With PBEsol ΔSCF on r2SCAN geometries, we obtain for an O atom (bonded to 1 Ti at 1.96 Å and 2 Hf at 2.14 to 2.17 Å; 2.8 Å from the defect's centre; 1.9 Å into the monoclinic HfO2(010) from the electrode's outer plane) at an N vacancy (in the electrode's outer plane) in a stack of monoclinic HfO2(010) between TiN(001) electrodes with 7.5 more O per nm² (remark: atoms' shifts narrowly missed their lab check; one small model of the interface; includes a wider rearrangement of the stack; atoms move off their sites; the shift's zero is unsure by a few tenths of an eV) an O 1s core-level shift relative to the mean binding energy 3 to 5.5 Å from the metal in defect-free monoclinic HfO2(010) of -0.06 eV, an initial-state part of the O 1s XPS chemical shift, measured from the mean line position 3–5.5 Å away from the metal in (010)-oriented monoclinic HfO2 with the defect absent of 0.45 eV and a final-state contribution to the O 1s core-level shift relative to the average line 3 to 5.5 Å from the metal in defect-free monoclinic HfO2(010) of -0.51 eV.

With PBEsol ΔSCF on r2SCAN+rVV10 geometries, we obtain for an O atom (in a molecule with no bond to the surface; bonded to C and Si; accepting an H bond from O; one of 4 alike) of intact adsorbed Si(OEt)4 on (101) surface of α-cristobalite SiO2 with a single-silanol density of 4.9 nm⁻² (surface coverage 0.61 nm⁻²) (remark: not checked against measurements) an O 1s core-level shift relative to O bonded to C and Si in gas-phase TEOS of 0.72 eV.

With LAK ΔSCF on r2SCAN geometries, we obtain for an O atom (of a hydroxyl; neighbours Ga at 1.87 Å (which has 4 O), In at 2.21 Å (6 O), Zn at 2.30 Å (5 O); H at 0.977 Å; 0.98 Å from the defect) at interstitial H (charge +1; as a hydroxyl; nearest metals Ga at 2.4 Å, Zn at 2.7 Å, In at 2.7 Å, Ga at 2.8 Å and In at 3.0 Å) in amorphous In-Ga-Zn-O (In:Ga:Zn = 1:2:1) (remark: a learned potential made the glass; without the cell's charged background, about 0.2 eV higher per unit of positive charge) an O 1s BE shift vs. mean O BE of the defect-free film of 2.46 eV.

Calculations on an O atom (neighbours Zn at 1.96 Å (which has 5 O), Zn at 2.05 Å (4 O), In at 2.16 Å (6 O), In at 2.24 Å (5 O)) in amorphous In-Ga-Zn-O (In:Ga:Zn = 5:1:6) (defect-free, melt-quenched sample 1) with LAK ΔSCF on r2SCAN geometries (remark: not checked against measurements; a learned potential made the glass) yield an O 1s BE shift vs. mean O BE of the defect-free film of -0.19 eV.

Calculations on an O atom (neighbours Ga at 1.79 Å (which has 4 O), Zn at 1.87 Å (5 O), In at 2.12 Å (4 O); 3.97 Å from the defect) at an O vacancy holding one H (charge -1; as H on metal; the missing O was bonded to 1 In and 3 Ga; nearest metals Ga at 1.8 Å, Ga at 2.2 Å, In at 2.2 Å, Ga at 2.4 Å and Ga at 3.0 Å) in amorphous In-Ga-Zn-O (In:Ga:Zn = 1:3:2) with HSE06 ΔSCF on r2SCAN geometries (remark: not checked against measurements; a learned potential made the glass; metals trap two of the electrons, and in HSE06 such forms are almost never as stable as charge +1; includes a lasting rearrangement of the glass; without the cell's charged background, about 0.2 eV higher per unit of positive charge) yield an O 1s BE shift vs. mean O BE of the defect-free film of -0.76 eV.

With r2SCAN ΔSCF, we obtain for an O atom (neighbours Ga at 1.90 Å (which has 4 O), Zn at 1.95 Å (5 O), In at 2.07 Å (4 O); 2.65 Å from the defect) at an O vacancy holding one H (charge +1; as H on metal; the missing O was bonded to 4 In; nearest metals In at 2.2 Å, In at 2.3 Å, In at 2.5 Å, In at 2.5 Å and Ga at 3.5 Å) in a-InGaZnO4 at a low density of 5.53 g/cm³ (remark: not checked against measurements; a learned potential made the glass; without the cell's charged background, about 0.2 eV higher per unit of positive charge) an O 1s BE shift vs. mean O BE of the defect-free film of 0.43 eV.

Calculations on an O atom (bonded to 2 Si at 1.61 Å with an angle of 164°; 5.8 Å into the amorphous SiO2 from the interface) in a stack of SiO2 on relaxed Si0.75Ge0.25(001) with HSE06 ΔSCF (remark: atoms' shifts narrowly missed their lab check; one small model of the interface; the alloy is an ordered stand-in) yield a ΔEB(O 1s) referenced to the average line position inside the a-SiO2 layer of -0.07 eV.

Calculations on an O atom (neighbours Ga at 1.92 Å (which has 6 O), In at 2.08 Å (6 O), In at 2.13 Å (5 O); 3.02 Å from the defect) at interstitial H (charge -1; as H on metal; nearest metals In at 1.8 Å, Ga at 2.1 Å, Ga at 3.1 Å, Ga at 3.4 Å and Ga at 3.7 Å) in amorphous indium-gallium oxide (1:2 In:Ga) with LAK ΔSCF on r2SCAN geometries (remark: not checked against measurements; a learned potential made the glass; usually not the lowest form at this charge; without the cell's charged background, about 0.2 eV higher per unit of positive charge) yield an O 1s BE shift vs. mean O BE of the defect-free film of -1.33 eV.

Calculations on a vacancy–vacancy defect pair (V_Sn–V_O) in rutile SnO2 (space group P42/mnm) (charge -2, atom: O with 2 Sn at 1.92 to 1.94 Å, 2.2 Å from the defect) with PBEsol ΔSCF on r2SCAN geometries (remark: such values missed their lab check) yield a ΔEB(O 1s) relative to the perfect crystal of -2.25 eV.

With HSE06 ΔSCF on r2SCAN geometries, we obtain for Si on Al's site next to interstitial O in α-Al2O3 (space group R-3c) (charge -1, atom: O with 4 Al at 1.86 to 1.97 Å and 3 O at 2.16 to 2.28 Å, part of the defect) (remark: such values missed their lab check) a ΔEB(O 1s) relative to the perfect crystal of -1.69 eV.

Calculations on an O atom (neighbours In at 2.06 Å (which has 5 O), In at 2.09 Å (5 O), In at 2.11 Å (5 O)) in amorphous In-Ga-Zn-O (In:Ga:Zn = 4:1:1) (defect-free, melt-quenched sample 1) with LAK ΔSCF on r2SCAN geometries (remark: not checked against measurements; a learned potential made the glass) yield an O 1s BE shift vs. mean O BE of the defect-free film of -0.47 eV.

Calculations on an O atom (of a hydroxyl; neighbours In at 2.11 Å (which has 6 O), In at 2.24 Å (6 O); H at 0.983 Å; 0.98 Å from the defect) at interstitial H (charge -1; as a hydroxyl; nearest metals In at 2.4 Å, In at 2.5 Å, Ga at 2.9 Å, Ga at 2.9 Å and In at 3.1 Å) in amorphous In-Ga-Zn-O (In:Ga:Zn = 4:2:3) with r2SCAN ΔSCF (remark: a learned potential made the glass; it may ionize in a larger cell; metals trap two of the electrons, and in HSE06 such forms are almost never as stable as charge +1; includes a lasting rearrangement of the glass; without the cell's charged background, about 0.2 eV higher per unit of positive charge) yield an O 1s BE shift vs. mean O BE of the defect-free film of 0.59 eV.

Calculations on an O atom (bonded to C, and to Si and Ti of the surface) of intact adsorbed EtCOOH on bare C54-phase TiSi2(001) (surface coverage 0.64 nm⁻²) with RPBE ΔSCF on r2SCAN+rVV10 geometries (remark: not checked against measurements; the thin slab distorts; the surface is metastable, as it has a lower form; a bond of the surface opens) yield a core-level O 1s binding-energy shift (relative to O bonded to C in gaseous EtCOOH, after adding the adsorbate-free surface's work function) of -2.28 eV.

Calculations on a silicon–oxygen defect pair (Si_Ga–O_As) in zinc blende GaAs (charge 0, atom: O with 1 Si at 1.62 Å and 1 Ga at 1.97 Å, part of the defect) with HSE06 ΔSCF on r2SCAN geometries (remark: such values missed their lab check; one k-point can split like atoms by about 0.3 eV) yield an O 1s binding energy minus that of oxygen substituting for arsenic in charge state +1 of -0.38 eV.

Calculations on an O atom (bonded to 3 Hf at 1.99 to 2.32 Å; 3.3 Å from the defect's centre; 3.0 Å into the amorphous HfO2 from the interface) at an O vacancy (charge +2; 4.2 Å into the amorphous HfO2 from the interface) in a stack of HfO2 on Si(001) with r2SCAN ΔSCF on HSE06 geometries (remark: atoms' shifts narrowly missed their lab check; one small model of the interface; includes a wider rearrangement of the stack; atoms move off their sites; the defect has rebonded away from its first site; not converged with the cell's size) yield an O 1s binding energy shift relative to the average inside the defect-free amorphous HfO2 of 0.92 eV.

With r2SCAN ΔSCF, we obtain for an O atom (bonded to 1 Al at 1.82 Å, 1 W at 2.13 Å and 1 Zr at 2.18 Å; bonded to the added Al; 2.0 Å into the orthorhombic Hf0.5Zr0.5O2 from the electrode's outer plane that the polarization points towards) at Al on Zr's site (3.1 Å into the orthorhombic Hf0.5Zr0.5O2 from the electrode's outer plane that the polarization points towards) in a stack of o-phase Hf0.5Zr0.5O2 with W(001) top and bottom electrodes and 6.0 added O per nm² (remark: atoms' shifts narrowly missed their lab check; one small model of the interface; the stack has a lower, rebuilt form) an O 1s core-level shift (CLS) referenced to the same atom in the defect-free cell of -0.16 eV.

Calculations on an O atom (of a hydroxyl; neighbours In at 2.15 Å (which has 6 O), In at 2.16 Å (5 O), In at 2.64 Å (6 O); H at 0.970 Å; 0.97 Å from the defect) at interstitial H (charge +1; as a hydroxyl; nearest metals In at 2.5 Å, In at 2.6 Å, In at 2.9 Å, In at 3.2 Å and Zn at 3.2 Å) in amorphous indium-zinc oxide (1:1 In:Zn) with LAK ΔSCF on r2SCAN geometries (remark: a learned potential made the glass; includes a lasting rearrangement of the glass; without the cell's charged background, about 0.2 eV higher per unit of positive charge) yield an O 1s BE shift vs. mean O BE of the defect-free film of 2.34 eV.

With HSE06 ΔSCF, we obtain for an O atom (bonded to 2 Si at 1.61 to 1.64 Å with an angle of 166°; 1.6 Å from the defect's centre; 0.3 Å into the amorphous SiO2 from the interface) at a Si dangling bond (backed by two Si and one O) (charge 0; spin moment 1 μB; 0.8 Å into the Si from the interface) in a stack of structural model 3 of SiO2 on (001)-oriented Si (remark: atoms' shifts narrowly missed their lab check; one small model of the interface; the mean of any spin-split line) an O 1s binding energy shift relative to the average inside the defect-free amorphous SiO2 of -1.04 eV.

With HSE06 ΔSCF on r2SCAN geometries, we obtain for an O atom (neighbours In at 2.06 Å (which has 5 O), In at 2.26 Å (6 O), In at 2.33 Å (6 O), In at 2.37 Å (6 O)) in am-In2O3 (defect-free, melt-quenched sample 3) (remark: not checked against measurements; a learned potential made the glass) an O 1s BE shift vs. mean O BE of the defect-free film of -0.02 eV.

Calculations on an O atom (bonded to 1 H at 1.00 Å and 3 Hf at 2.14 to 2.34 Å; bonded to the added H; 4.2 Å into the amorphous HfO2 from the interface) at interstitial H (charge +1; 4.7 Å into the amorphous HfO2 from the interface) in a stack of a-HfO2/a-Al2O3 stack with PBEsol ΔSCF on HSE06 geometries (remark: atoms' shifts narrowly missed their lab check; one small model of the interface) yield an O 1s binding energy shift relative to the average inside the defect-free amorphous HfO2 of 1.34 eV, an initial-state O 1s CLS vs. the mean line of the defect-free a-HfO2 interior of 0.80 eV and a final-state relaxation component of the oxygen 1s photoemission shift from the average line inside the amorphous HfO2 before the defect is introduced of 0.54 eV.

With HSE06 ΔSCF, we obtain for an O atom (bonded to 1 Si at 1.67 Å and 2 In at 2.09 to 2.19 Å; 2.9 Å from the defect's centre; 1.2 Å into the amorphous InGaZnO4 from the interface) at an O vacancy with added F (charge +1; 1.3 Å into the amorphous InGaZnO4 from the interface) in a stack of a-SiO2/a-InGaZnO4 stack (remark: atoms' shifts narrowly missed their lab check; one small model of the interface; includes a wider rearrangement of the stack) an O 1s binding energy shift relative to the average inside the defect-free amorphous InGaZnO4 of 0.77 eV.

Calculations on a hydrogen–carbon defect pair (H_i–C_O) in ordered Hf0.5Zr0.5O2 (space group Pc) (polar orthorhombic phase, Hf and Zr in alternate (001) planes, charge +3, on the O site with 2 Zr at 2.04 to 2.16 Å and 1 Hf at 2.13 Å, atom: O with 1 C at 1.45 Å, 2 Zr at 2.20 to 2.28 Å and 1 Hf at 2.36 Å, 1.4 Å from the defect) with PBEsol ΔSCF on r2SCAN geometries (remark: such values missed their lab check) yield an O 1s core-level shift relative to the same site in the perfect crystal of 2.60 eV and an O 1s core-level shift with respect to the site-averaged pristine bulk value of 2.37 eV.

With RPBE ΔSCF on r2SCAN+rVV10 geometries, we obtain for an O atom (in CO; bonded to C, and to W of the surface) of reacted CO2 (split into CO (on W) and O (on W)) on uncovered (110) face of tungsten (surface coverage 0.88 nm⁻²) (remark: not checked against measurements; other products may be lower) a chemical shift of the oxygen 1s binding energy relative to oxygen bonded to carbon in CO2 vapour, corrected by adding the work function of the adsorbate-free surface of -5.50 eV.

Calculations on an O atom (bonded to 3 Al at 1.75 to 1.87 Å; 3.0 Å from the defect's centre; 3.4 Å into the amorphous Al2O3 from the interface) at an O vacancy (charge +2; 5.4 Å into the amorphous Al2O3 from the interface) in a stack of a-Al2O3/β-Ga2O3(-201) with PBEsol ΔSCF on HSE06 geometries (remark: atoms' shifts narrowly missed their lab check; one small model of the interface; the glass has partly ordered; includes a wider rearrangement of the stack; atoms move off their sites) yield an O 1s core-level shift (CLS) referenced to the same atom in the defect-free cell of 0.97 eV, an initial-state contribution to the O 1s core-level shift relative to the same atom without the defect of 0.93 eV and a screening part of the defect-induced O 1s core-level shift (same atom, with vs. without the defect) of 0.04 eV.

With HSE06 ΔSCF, we obtain for an O atom (bonded to 4 Zr at 2.15 to 2.36 Å; 5.4 Å into the monoclinic ZrO2 from the interface) in a stack of m-phase ZrO2(001) on an amorphous SiO2 layer (remark: atoms' shifts narrowly missed their lab check; one small model of the interface) an O 1s binding energy shift with respect to the average peak position within the monoclinic ZrO2 of 0.27 eV.

Calculations on an O atom (neighbours Ga at 1.80 Å (which has 4 O), Zn at 1.87 Å (4 O), In at 2.14 Å (6 O)) in amorphous In-Ga-Zn-O (In:Ga:Zn = 1:1:2) (defect-free, melt-quenched sample 4) with HSE06 ΔSCF on r2SCAN geometries (remark: not checked against measurements; a learned potential made the glass) yield an O 1s BE shift vs. mean O BE of the defect-free film of 0.21 eV.

With LAK ΔSCF on r2SCAN geometries, we obtain for an O atom (of a hydroxyl; neighbours Ga at 1.98 Å (which has 5 O), Ga at 2.24 Å (5 O), In at 2.27 Å (6 O); H at 0.973 Å; 0.97 Å from the defect) at interstitial H (charge -1; as a hydroxyl; nearest metals Ga at 2.5 Å, In at 2.5 Å, Ga at 2.5 Å, Ga at 2.8 Å and In at 2.9 Å) in amorphous indium-gallium oxide (1:5 In:Ga) (remark: a learned potential made the glass; metals trap two of the electrons, and in HSE06 such forms are almost never as stable as charge +1; without the cell's charged background, about 0.2 eV higher per unit of positive charge) an O 1s BE shift vs. mean O BE of the defect-free film of 1.46 eV.

Calculations on an O atom (neighbours Ga at 1.84 Å (which has 3 O), Ga at 1.85 Å (4 O), In at 2.32 Å (5 O); 2.38 Å from the defect) at an O vacancy holding one H (charge -1; as H on metal; the missing O was bonded to 1 In, 1 Ga and 2 Zn; nearest metals In at 1.8 Å, Zn at 2.0 Å, Zn at 2.3 Å, Ga at 2.7 Å and Ga at 3.5 Å) in amorphous In-Ga-Zn-O (In:Ga:Zn = 2:1:1) with LAK ΔSCF on r2SCAN geometries (remark: not checked against measurements; a learned potential made the glass; it may ionize in a larger cell; metals trap two of the electrons, and in HSE06 such forms are almost never as stable as charge +1; without the cell's charged background, about 0.2 eV higher per unit of positive charge) yield an O 1s BE shift vs. mean O BE of the defect-free film of -0.15 eV.

Calculations on an O atom (bonded to 3 Al at 1.78 to 1.93 Å; 3.0 Å from the defect's centre; 5.3 Å into the amorphous Al2O3 from the interface at the Ga face (0001) of Al0.25Ga0.75N) at an O vacancy (charge +1; spin moment 1 μB; 4.8 Å into the amorphous Al2O3 from the interface at the Ga face (0001) of Al0.25Ga0.75N) in a stack of Al2O3-covered Al0.25Ga0.75N(0001) with r2SCAN ΔSCF on HSE06 geometries (remark: atoms' shifts narrowly missed their lab check; one small model of the interface; the glass has partly ordered; the mean of any spin-split line; atoms move off their sites) yield an O 1s binding energy shift relative to the average inside the defect-free amorphous Al2O3 of 0.60 eV.

Calculations on an iridium substitutional on zinc (Ir_Zn) in B4 ZnO (charge +3, atom: O with 1 Ir at 1.88 Å and 3 Zn at 2.11 to 2.18 Å, 1.9 Å from the defect) with r2SCAN ΔSCF (remark: such values missed their lab check; less sure, as charge may have moved towards the hole) yield a ΔEB(O 1s) relative to the perfect crystal of 2.42 eV and a final-state relaxation contribution to the O 1s BE shift from the perfect-lattice value of -0.70 eV.

With PBEsol ΔSCF on r2SCAN+rVV10 geometries, we obtain for an O atom (bonded to C, and to Ir of the surface) of intact adsorbed HCOOH on uncovered (111) face of iridium (surface coverage 0.98 nm⁻²) (remark: not checked against measurements) a chemical shift of the oxygen 1s binding energy relative to oxygen bonded to carbon in HCOOH vapour, corrected by adding the work function of the adsorbate-free surface of -1.06 eV.

With HSE06 ΔSCF on r2SCAN geometries, we obtain for the O atom (of those within 4 Å) whose 1s level changes most at an O vacancy (charge +2) in amorphous In-Ga-Zn-O (In:Ga:Zn = 2:3:1) (remark: not checked against measurements; a learned potential made the glass; without the cell's charged background, about 0.2 eV higher per unit of positive charge; some sites include a lasting rearrangement of the glass) an average O 1s chemical shift from the mean oxygen binding energy in the defect-free film (7 sites) of 0.21 eV, a lowest O 1s core-level shift among 7 sites, relative to the mean O 1s binding energy of the defect-free film of -0.42 eV and an O 1s core-level binding energy shift relative to the O average in the defect-free film (maximum over 7 sites) of 0.83 eV.